CuAsO3 in R-3, (0001) facet, Cu-terminated, with 3 O beneath
functional: DFT-r2SCAN
surface formation energy: 0.2 J m⁻²

P2Se2O9 in Cc
functional: DFT-r2SCAN
ΔH_f: -1.4 eV atom⁻¹

gallium vanadium oxide (GaV2O5) in C2/c, (0 0 1) facet, terminated by a half layer of V, with O beneath
functional: r2SCAN+U
outward shift δz of outer V atoms with respect to mid-slab: -0.37 angstrom

CdSnSbP in Cc, (1 1 -1) facet, terminated by a half layer of Sb, with Cd beneath, from the bulk band edges
functional: DFT-HSE06
ionisation energy: 5.1 eV

CaGe4O9 in C2, Pm(Ca)
functional: r2SCAN with HSE06 band edges
N_unpaired (excluding 4f, q = +1): 0.00
N_unpaired (excluding 4f, q = 0): 1
N_unpaired (excluding 4f, q = -1): 0.00

hexagonal La2O3 in P-3m1, interstitial O
functional: DFT-HSE06
remark: the host may rearrange around O_i(+2); shallow levels aren't counted
upper limit of the stable charge-state range: 2 e

ScHfAu2Ga2 in P-6m2, (0001) surface, ending in Sc over Au
functional: DFT-r2SCAN
workfunction: 2.5 eV

lanthanum tantalum oxide (LaTa3O9) in Pnma, Cl(O), Wyckoff 4c, x = 0.44, y = 0.25, z = 0.52, in the chemical potential limit that most favors the defect
functional: r2SCAN with HSE06 band edges
defect formation energy ΔH_D,q (q = +1, E_F = E_V): -1.17 eV
defect formation energy ΔH_D,q (q = -1, E_F = E_V): 6.43 eV

Bi2O2S in I4/mmm, O vacancy
functional: DD-RSH-CAM
remark: further charges may be stable; By its imaginary polar vibration the perfect crystal would distort at 0 K, and these numbers are for the undistorted form
(2+/1+) double donor level above the valence band: 1.52 eV
(2+/1+) double donor level below the conduction band: 0.00 eV
(1+/0) donor level above the valence band: 1.52 eV
(1+/0) donor level below the conduction band: 0.00 eV

magnesium gallium tin arsenide (MgGa2SnAs4) in I-42m, (0 0 1) facet, terminated by a half layer of Ga, with 2 As beneath
functional: r2SCAN+rVV10
outward shift δz of outer Ga atoms with respect to mid-slab: -1.21 angstrom

intermetallic NpPt in Cmcm, (0 1 0) facet, Np-terminated, with Pt beneath
functional: DFT-r2SCAN
surface formation energy: 1.0 J m⁻²

aluminum nitride (AlN), (O(N)–O(N)) defect complex
functional: DFT-HSE06
complex binding energy (> 0 is attractive) for Fermi level at the valence band maximum: -0.56 eV
complex binding energy (> 0 is attractive) for Fermi level in the middle of the gap: -0.56 eV
complex binding energy (> 0 is attractive) for Fermi level at the conduction band minimum: 0.57 eV
complex binding energy (> 0 is attractive) for neutral pair from neutral constituents: 1.53 eV